{"formula": "SrGdPt2As2", "sg": "P-3m1", "xc": "r²SCAN", "atomic volume [Å³/atom]": 22.2}
{"formula": "CuMn2F6", "sg": "C2/m, No. 12", "xc": "r²SCAN+U", "formation enthalpy [eV per atom]": -2.53}
{"formula": "NdRe2B2", "sg": "Fddd, No. 70", "xc": "GGA-PBE", "remark": "4f moments left out", "magnetization M [μB/atom]": 0.00}
{"formula": "ZrCo2Si2", "sg": "I4/mmm, No. 139", "xc": "r²SCAN", "magnetization M [μB/atom]": 0.00}
{"formula": "BeP2O6", "sg": "Fdd2, No. 43", "case": "gap: G0W0", "xc": "the Bethe-Salpeter equation (on r²SCAN's bands)", "BSE binding energy of the lowest singlet exciton [eV]": 1.459, "E(first non-dark singlet) − E(S_1) [meV]": 78, "singlet–triplet exchange splitting of the lowest exciton [meV]": 307.2}
{"formula": "Ag2CuF4", "sg": "C2/m, No. 12", "xc": "r²SCAN", "atomic volume [Å³/atom]": 12.9}
{"formula": "Rb2FeO4", "sg": "Pnma, No. 62", "xc": "r²SCAN+U", "magnetization M [μB/atom]": 0.00}
{"formula": "ZrMnBe", "sg": "Cmcm, No. 63", "case": "spin-restricted", "xc": "r²SCAN", "formation enthalpy [eV per atom]": 0.00}
{"formula": "SbNOF6", "sg": "R3, No. 146", "xc": "r²SCAN", "calculated VBM–CBM gap [eV]": 2.65}
{"formula": "Au2GaSn", "sg": "P-6m2, No. 187", "xc": "r²SCAN", "incompressibility [GPa]": 91}
{"formula": "VMoBC", "sg": "Cmcm", "xc": "GGA-PBE", "magnetization M [μB/atom]": 0.00}
{"formula": "Rh2MnAl", "sg": "Fm-3m, No. 225", "xc": "r²SCAN+rVV10", "max. atomic moment [μ_B]": 3.86, "spontaneous magnetization [T]": 0.00, "unsigned degree of spin polarisation at E_F [%]": 0.0, "energy of the lowest non-ferromagnetic order relative to the ferromagnetic state [meV per magnetic atom]": -18}
{"formula": "Tl2Ra2O5", "sg": "Pbam, No. 55", "xc": "r²SCAN", "magnetization M [μB/atom]": 0.00}
{"formula": "K3LaTe6", "sg": "R-3c, No. 167", "xc": "a learned potential, which relaxed it where DFT didn't", "V (MLIP-relaxed) [Å³/atom]": 38.35, "formation energy ΔE_f predicted by a machine-learned interatomic potential (MLIP) for its own relaxed structure [eV per atom]": -0.976, "energy relative to competing phases after MLIP-only relaxation [meV atom⁻¹]": 126}
{"formula": "PdRhO4", "sg": "Pmmm, No. 47", "xc": "GGA-PBEsol", "formation enthalpy [eV per atom]": -0.64}
{"formula": "CsYZnTe3", "sg": "Cmcm, No. 63", "xc": "r²SCAN", "calculated density [g cm⁻³]": 5.02, "decomposition energy (negative if stable) [meV atom⁻¹]": -22, "cohesive energy per atom [eV per atom]": 3.50, "measured": "density 5.229 g/cm³ (orthorhombic, 153 K, X-ray density)"}
{"formula": "CsNaSn2Se5", "sg": "Cc, No. 9", "xc": "r²SCAN+rVV10", "atomic volume [Å³/atom]": 30.9}
{"formula": "PbPdF6", "sg": "R-3m, No. 166", "xc": "r²SCAN", "incompressibility [GPa]": 68}
{"formula": "Tl2Hg3Se3S", "sg": "P-1, No. 2", "xc": "HSE06+D3", "magnetization M [μB/atom]": 0.00}
{"formula": "SrZn2Ga2", "sg": "I4/mmm, No. 139", "xc": "r²SCAN", "calculated density [g cm⁻³]": 5.91, "decomposition energy (negative if stable) [meV atom⁻¹]": -4, "cohesive energy per atom [eV per atom]": 2.50, "electronic DOS g(E_F) [per eV per atom]": 0.31}
{"formula": "NaNb2O4", "sg": "Pnnm, No. 58", "xc": "GGA-PBE", "magnetization M [μB/atom]": 0.00}
{"formula": "P8Cl", "sg": "C2/m, No. 12", "xc": "r²SCAN+rVV10", "magnetization M [μB/atom]": 0.00}
{"formula": "calcite LuBO3", "xc": "r²SCAN+rVV10", "incompressibility [GPa]": 164}
{"formula": "Cs2MgH4", "sg": "I4/mmm", "xc": "G0W0 with the Bethe-Salpeter equation (from r²SCAN)", "G0W0-BSE energy of the first direct exciton [eV]": 4.86, "calculated exciton binding energy E_b accounted for in the optical band gap [eV]": 0.57}
{"formula": "KAg3TiTe4", "sg": "P-43m, No. 215", "xc": "HSE", "calculated VBM–CBM gap [eV]": 1.99}
{"formula": "LaRuP", "sg": "P4/nmm, No. 129", "xc": "r²SCAN", "atomic volume [Å³/atom]": 22.4}
{"formula": "TlCuTiF7", "sg": "P21", "xc": "r²SCAN+U", "max. atomic moment [μ_B]": 0.71, "spontaneous magnetization [T]": 0.00, "energy of the lowest non-ferromagnetic order relative to the ferromagnetic state [meV per magnetic atom]": -111}
{"formula": "HfZrO2F4", "sg": "C2", "case": "no spin", "xc": "r²SCAN", "shear modulus of elasticity [GPa]": 31, "Young's modulus E [GPa]": 85}
{"formula": "Mg2ZnGa", "sg": "Fm-3m, No. 225", "xc": "r²SCAN", "atomic volume [Å³/atom]": 17.9}
{"formula": "scheelite-type CaZnF4", "xc": "HSE", "calculated E_g (direct) [eV]": 7.75}
{"formula": "Li2HfMoO4", "sg": "I-4m2", "xc": "r²SCAN", "formation enthalpy [eV per atom]": -2.42}
{"formula": "LaZn2", "sg": "P6/mmm", "xc": "r²SCAN", "magnetization M [μB/atom]": 0.14}